DFT-PBEsol predicts that the (0001) surface of Y3Co2 in P-3m1 (11.6 Å film) has a specific surface energy of 0.81 J/m2. DFT-r2SCAN predicts that the (100) surface of TaWAs3 in C2/m (16.6 Å film) has a specific surface energy of 0.68 J/m2. MACE-MPA-0 (machine-learned potential) gives the (100) surface of NiCaSiGe2 in I4mm (6.3 Å film) a specific surface energy of 0.75 J/m2. DFT-HSE06 predicts that the (11-20) surface of Pb3Mg2S3Se2 in R3m (4.0 Å film) has a specific surface energy of 0.17 J/m2. DFT-PBEsol gives the (001) surface of In2Te in C2/m (12.4 Å film) a specific surface energy of 0.07 J/m2. SevenNet-l3i5 (machine-learned potential) gives the (11-20) surface of AlCuRu4Mo2 in R-3m (8.5 Å film) a specific surface energy of 2.06 J/m2. PET-MAD-S 1.6 (machine-learned potential) predicts that the (110) surface of ZrW2MoN2 in P4mm (6.4 Å film) has a specific surface energy of 1.98 J/m2. DFT-r2SCAN gives the (110) surface of Ir3Hf2Mg in P4/mmm (8.9 Å film) a specific surface energy of 1.94 J/m2. DFT (LDA) predicts that the (100) surface of Cu2NiTi in P4/nmm (9.2 Å film) (remark: doubtful: it includes the strain energy of another functional's geometry) has a specific surface energy of 2.49 J/m2. HSEsol predicts that the (10-10) surface of In6PtSr2 in P-3m1 (22.8 Å film) (remark: doubtful: it includes the strain energy of another functional's geometry) has a specific surface energy of 0.62 J/m2. DFT (LDA) gives the (11-20) surface of ordered Mg0.25Cd0.75Se0.25Te0.75 in P3m1 (6.8 Å film) (remark: doubtful: it includes the strain energy of another functional's geometry) a specific surface energy of 0.39 J/m2. MACE-MPA-0 (machine-learned potential) predicts that the (100) surface of AlCo2Ti2 in P4/mbm (13.5 Å film) has a specific surface energy of 2.21 J/m2. DFT (LDA) gives the (010) surface of LiC2HO2 in P-1 (14.1 Å film) (remark: doubtful: it includes the strain energy of another functional's geometry) a specific surface energy of 0.37 J/m2. MACE-MPA-0 (machine-learned potential) gives the (100) surface of ScCaSb in I4/mmm (6.7 Å film) a specific surface energy of 0.78 J/m2. PET-OMat-S (machine-learned potential) gives the (110) surface of SnPb3S2Se2 in P4/mmm (11.9 Å film) a specific surface energy of 0.10 J/m2. DFT-PBEsol gives the (010) surface of Al2GaAs3 in Cmc21 (10.4 Å film) a specific surface energy of 0.67 J/m2. rev-vdW-DF2 predicts that the (010) surface of Sr2ScNbO6 in P21/c (5.7 Å film) (remark: doubtful: it includes the strain energy of another functional's geometry) has a specific surface energy of 1.31 J/m2. DFT-r2SCAN gives the (10-11) surface of Co3Ge2 in R-3m (8.3 Å film) (remark: doubtful) a specific surface energy of 1.37 J/m2. DFT-PBEsol gives the (111) surface of Ga2Sc6N in Fm-3m (20.1 Å film) a specific surface energy of 1.43 J/m2. PET-OMat-S (machine-learned potential) gives the (110) surface of Zn2CuRu in Fm-3m (4.2 Å film) a specific surface energy of 1.26 J/m2. PET-MAD-S 1.6 (machine-learned potential) gives the (110) surface of Cu7Rh3 in C2/m (10.5 Å film) a specific surface energy of 2.09 J/m2. DFT-r2SCAN gives the (110) surface of SnPd2Mn in Fm-3m (6.7 Å film) a specific surface energy of 1.10 J/m2. rMS-RPBEl predicts that the (101) surface of Rh4Sc5La in P4/mmm (12.6 Å film) (remark: doubtful: it includes the strain energy of another functional's geometry) has a specific surface energy of 1.72 J/m2. DFT-r2SCAN predicts that the (001) surface of LiNaTe in Pnma (8.3 Å film) has a specific surface energy of 0.38 J/m2.